Calculated properties

an Ir(001) top electrode / P4mm BaTiO₃(001) / SrO-terminated SrRuO₃(001) bottom electrode stack under short-circuit conditions (film 17 cation planes thick, TiO₂-terminated, cubic perovskite SrRuO₃ and fcc Ir both strained to fit the film, abrupt interfaces and a single domain, polarized downward) was studied in TASK on r2SCAN+rVV10 geometries (remark: the same calculation in HSE06 missed its lab check; sensitive to spin; a band edge is near the Fermi level in r2SCAN+rVV10, so carriers may spill into the film), where its electron injection barrier at the electrode from which the polarization points away equals 0.57 eV, its EC − EF at the interface that the polarisation points towards equals 0.27 eV, its hole barrier height for polarization directed away from the interface equals 2.04 eV and its depth of the valence-band maximum below the electrode Fermi level (P toward the interface) equals 2.35 eV.